Calculated properties

vdW-DF-cx gives tetragonal hafnium titanium nitride HfTi2N3 (space group I4/mmm) a density of states within about 0.4 eV of the Fermi level of 0.374 states/eV per atom.
rev-vdW-DF2 gives the point defect Cl(S) in Janus PtSSe (space group P3m1) (25% Cl) a density of states within about 0.4 eV of the Fermi level of 0.326 states/eV per atom.
DFT-r2SCAN gives the point defect Nb(Ta) in a sheet of tantalum molybdenum selenide TaMoSe4 (25% Nb) (remark: doubtful) a density of states within about 0.4 eV of the Fermi level of 0.460 states/eV per atom.
DFT (LDA) gives tetragonal cobalt nickel silicide CoNiSi4 (space group P4/mmm) a density of states within about 0.4 eV of the Fermi level of 0.194 states/eV per atom.
DFT-PBE gives the point defect V(Al)^0 (site 2 of 5) in orthorhombic Ti4PtAl7 intermetallic (space group Pmmm) (24-atom cell) a density of states within about 0.4 eV of the Fermi level of 0.661 states/eV per atom.
DFT (LDA) gives trigonal WMoAl10 intermetallic (space group P312) a density of states within about 0.4 eV of the Fermi level of 0.191 states/eV per atom.
PBE+SOC gives Y substituting for Zr in a sheet of ZrSeTe (8.33% Y) a density of states within about 0.4 eV of the Fermi level of 0.221 states/eV per atom.
DFT-PBEsol gives trigonal RuCoNi intermetallic (space group P3m1) a density of states within about 0.4 eV of the Fermi level of 1.493 states/eV per atom, a spin polarisation near the Fermi level of -18.41 % and a largest spin moment on one atom of 1.486 μB.
DFT-PBEsol gives a neutral H vacancy in Th2AlH4 (space group I4/mcm) (42-atom cell) a density of states within about 0.4 eV of the Fermi level of 0.330 states/eV per atom.
DFT-r2SCAN gives the point defect Pt(Fe)^0 in tetragonal FePt2Ni intermetallic (space group P4/mmm) (32-atom cell) a density of states within about 0.4 eV of the Fermi level of 0.639 states/eV per atom, a spin polarisation near the Fermi level of -47.42 %, a net spin moment of the cell of 36.89 μB and a largest spin moment on one atom of 3.451 μB.
DFT-PBE predicts that the point defect W(Ti) (next to 1 C and 5 N) in tetragonal Ti5C2N3 (space group I4/mmm) (10% W) has a density of states within about 0.4 eV of the Fermi level of 0.383 states/eV per atom.
DFT-PBE gives monoclinic Si2CGe (space group Cm) a density of states within about 0.4 eV of the Fermi level of 0.123 states/eV per atom.
DFT-PBE gives As substituting for P in Pd8PI (space group P-4) (1 in 4) a density of states within about 0.4 eV of the Fermi level of 0.530 states/eV per atom.
DFT (LDA) predicts that the point defect V(Mo)^0 in hexagonal tungsten molybdenum nitride W2MoN3 (space group P-6m2) (under +2% of biaxial strain in the (0001) plane, 24-atom cell) has a density of states within about 0.4 eV of the Fermi level of 0.460 states/eV per atom.
DFT-r2SCAN predicts that a neutral In vacancy (next to 1 P and 3 Sb) in In2PSb (space group P3m1) (36-atom cell) (remark: doubtful) has a density of states within about 0.4 eV of the Fermi level of 0.192 states/eV per atom.
DFT (LDA) predicts that tetragonal barium strontium molybdenum oxide BaSrMoO4 (space group I4mm) has a density of states within about 0.4 eV of the Fermi level of 0.361 states/eV per atom.